Q: What does r2SCAN meta-GGA give for TiNbCu4 (Amm2, #38) (-1% biaxial strain in the (001) plane)?
A: The cell parameter a is 4.325 Å, the b-axis length is 8.080 Å, the unit-cell edge length c is 4.587 Å, the ρ is 8.182 g/cc, the average nearest-neighbour interatomic distance is 2.571 Å and the minimum first-shell distance around Cu is 2.547 Å.

Q: What does DFT (PBE) give for ordered In0.5Al0.5N (I41/amd, #141) (at 9 GPa)?
A: The cell parameter a is 4.399 Å, the unit-cell edge length c is 8.624 Å, the ρ is 6.757 g/cc, the average nearest-neighbour interatomic distance is 2.035 Å and the mean bond length between the In site and its 6 nearest neighbours is 2.250 Å.

Task: estimate the DFT (PBE) result for a nanosheet of HfSnSe2S2 (-1.6% uniaxial strain in its plane, at right angles to a shortest lattice vector).
Answer: cell parameter a 3.732 Å, b-axis length 6.503 Å, average nearest-neighbour interatomic distance 2.586 Å, thickness d from the bottommost to the topmost atom 3.113 Å, minimum first-shell distance around Hf 2.507 Å and maximum first-shell Hf–neighbour separation r_max 2.760 Å

Q: What does r2SCAN meta-GGA give for ordered ZnSe0.2Te0.8 (Imm2, #44) (+1.5% biaxial strain in the (001) plane)?
A: The cell parameter a is 4.328 Å, the b-axis length is 21.64 Å, the unit-cell edge length c is 5.908 Å, the ρ is 5.501 g/cc, the average nearest-neighbour interatomic distance is 2.583 Å and the minimum first-shell distance around Zn is 2.479 Å.

Task: estimate the DFT (PBEsol) result for PbRuO3 (Pm-3m).
Answer: cell parameter a 3.929 Å, ρ 9.753 g/cc and average nearest-neighbour interatomic distance 2.127 Å

Q: What does DFT (PBE) give for La2Rh3Ni2C4 (Fmmm, #69)?
A: The cell parameter a is 5.235 Å, the b-axis length is 10.37 Å and the unit-cell edge length c is 10.72 Å.

Task: estimate the DFT (PBEsol) result for GeSb2Se2Te2 (R-3m, #166).
Answer: cell parameter a 4.116 Å, unit-cell edge length c 37.24 Å, ρ 6.649 g/cc and average nearest-neighbour interatomic distance 2.875 Å

Q: What does PBE+D3(BJ) give for BiSbS2 (P3m1, #156) (+2.4% biaxial strain in the (0001) plane)?
A: The cell parameter a is 4.147 Å, the unit-cell edge length c is 21.04 Å, the ρ is 6.278 g/cc, the average nearest-neighbour interatomic distance is 2.804 Å, the minimum first-shell distance around S is 2.736 Å and the maximum first-shell S–neighbour separation r_max is 3.004 Å.